Formula; Space group; Case; Theory; Remark; Result; experiment
CoCuAl; P3m1; -; DFT (PBE); -; mean atomic volume 12.5 Å³/atom; -
SnSSe; -; nanosheet, two layers, parallel, Se over Se; PBE+D3(BJ); -; adhesion energy between the two layers 0.329 J/m2; -
ordered InSe0.5S0.5; -; nanosheet, two layers, parallel, Se over a hollow; DFT (LDA); doubtful; ionization potential (IP) 6.22 eV; -
AlVSe2S2; P2/m; 2 + 2 superlattice; PBE+D3(BJ); -; "average distance from Se to its 3 nearest neighbors 2.533 Å; average distance from S to its 3 nearest neighbors 2.336 Å"; -
CoB; Cmcm; -; DFT (r2SCAN); -; theoretical band gap 0.00 eV; CoB (Pnma): band gap 0 eV (a metal, no gap)
zinc-blende SiGe; F-43m; -; DFT (PBE); -; "Hill shear modulus 55.99 GPa; Young's modulus (Voigt–Reuss–Hill average) 134.1 GPa; elastic constant C11 130.3 GPa; elastic constant C12 45.70 GPa; elastic constant C44 67.55 GPa"; -
TaNbN2; Imm2; 1 + 1 superlattice; DFT (PBE); -; heat of formation -1.14 eV/atom; -
ThBi3; Pm-3m; -; PET-OMat-S (machine-learned potential); -; "Hill shear modulus 15.03 GPa; Young's modulus (Voigt–Reuss–Hill average) 41.57 GPa; elastic constant C11 69.05 GPa; elastic constant C12 53.96 GPa; elastic constant C44 23.79 GPa; highest Γ-point phonon frequency of the simulation cell 92.00 cm⁻¹"; -
YAl2SiGe; P3m1; 1 + 1 superlattice; DFT (PBEsol); -; "ρ 4.052 g/cm^3; mean nearest-neighbour distance 2.591 Å; cell length a 4.202 Å; c-axis lattice parameter 6.528 Å; average distance from Ge to its 4 nearest neighbors 2.531 Å; average distance from Si to its 4 nearest neighbors 2.501 Å"; -
MnFe3Pt2Co2; Amm2; -; DFT (PBEsol); -; mean atomic volume 12.4 Å³/atom; -
GeBiSbSe4; -; sheet, two layers, parallel, Se over a deeper Se; DFT (LDA); -; DOS within ~0.2 eV of EF 0.115 states/eV per atom; -
ZrTaCN; R3m; -; DFT (PBEsol); -; mean atomic volume 11.5 Å³/atom; -
titanium diselenide (TiSe2); -; nanosheet; PBE+D3(BJ); -; work function 5.28 eV; -
HfZrCN; P3m1; 2 + 2 superlattice; DFT (PBE); doubtful: it includes the strain energy of another functional's geometry; heat of formation -1.32 eV/atom; -
CeYCu4Si2Ge2; P4mm; 1 + 1 superlattice; SevenNet-l3i5 (machine-learned potential); -; compression modulus 107 GPa; -
SrPtAs; P63/mmc; -; DFT (PBE); -; DOS within ~0.4 eV of EF 0.537 states/eV per atom; -
LaLuGeI2; -; nanosheet, two layers, turned 180°, I over Ge; PBEsol+D3(BJ); doubtful; EA 4.37 eV; -
PbCdSeTe; R3m; -; DFT (LDA); -; heat of formation -0.38 eV/atom; -
Sc2ZrAs2S2; Pmmm; -; DFT (PBE); -; mean atomic volume 21.5 Å³/atom; -
Bi2Te2S; -; nanosheet, two layers, parallel, Te over Te; PBE+D3(BJ); -; adhesion energy between the two layers 0.237 J/m2; -
PbSnSSe; P4/mmm; -; DFT (r2SCAN); -; heat of formation -0.52 eV/atom; -
tantalum disulfide (TaS2); -; nanosheet, two layers, turned 180°, S over a hollow; PBE+D3(BJ); -; "DOS within ~0.2 eV of EF 0.738 states/eV per atom; adhesion energy between the two layers 0.539 J/m2"; -
InBAl2Sb2As2; Pmm2; -; DFT (PBEsol); -; "ρ 4.896 g/cm^3; mean nearest-neighbour distance 2.389 Å; cell length a 4.045 Å; cell parameter along the b axis 8.248 Å; c-axis lattice parameter 5.824 Å; average distance from As to its 4 nearest neighbors 2.469 Å"; -
Rb4KNaAu2O2; P4/mmm; 1 + 1 superlattice; PBEsol+D3(BJ); -; mean atomic volume 27.5 Å³/atom; -